compound & space group & method & bulk modulus K [GPa] \\
\hline
K2 O9 Se2 V1 & Cc & DFT-r2SCAN & 47 \\
Mn1 Te2 Y6 & P-62m & DFT-r2SCAN & 55 \\
B2 Fe2 Y1 & I4/mmm & DFT-r2SCAN & 140 \\
Cs2KScF6 & Fm-3m & DFT-r2SCAN & 38 \\
In1 Se2 Y1 & R-3m & r²SCAN+rVV10 & 43 \\
Ir1 Re1 Ti2 & P4/mmm & DFT-r2SCAN & 248 \\
Ba2 Pb2 Sn4 Sr1 & Cmmm & r²SCAN+rVV10 & 35 \\
La3GdO & Pm-3m & r²SCAN+rVV10 & 50 \\